At the DFT (PBEsol) level, SnHfO4 (No. 14) shows a shortest Hf–X distance (X in the first shell) of 2.074 Å and a maximum first-shell Hf–neighbour separation r_max of 2.084 Å.
At the r2SCAN meta-GGA level, Ti3Hf3N4O6 (No. 8) shows a shortest Hf–X distance (X in the first shell) of 2.019 Å and a maximum first-shell Hf–neighbour separation r_max of 2.207 Å.
At the r2SCAN meta-GGA level, ZrHfGe2O8 (No. 3) shows a shortest Hf–X distance (X in the first shell) of 2.032 Å and a maximum first-shell Hf–neighbour separation r_max of 2.079 Å.
At the PBE+D3(BJ) level, TiHf3S8 (No. 10) shows a shortest Hf–X distance (X in the first shell) of 2.523 Å and a maximum first-shell Hf–neighbour separation r_max of 2.530 Å.
At the DFT (PBEsol) level, SnHfZrPb3O9 (No. 6) shows a shortest Hf–X distance (X in the first shell) of 1.990 Å and a maximum first-shell Hf–neighbour separation r_max of 2.180 Å.
At the DFT (PBE) level, monoclinic HfO2 (P21/c) (-3% biaxial strain in the (100) plane) (remark: doubtful) shows a shortest Hf–X distance (X in the first shell) of 2.050 Å.
According to DFT (PBE), MoHfO5 (No. 6) has a shortest Hf–X distance (X in the first shell) of 1.975 Å and a maximum first-shell Hf–neighbour separation r_max of 2.406 Å.
According to DFT (PBEsol), HfSn2GeSi2N8 (No. 8) has a shortest Hf–X distance (X in the first shell) of 2.083 Å and a maximum first-shell Hf–neighbour separation r_max of 2.234 Å.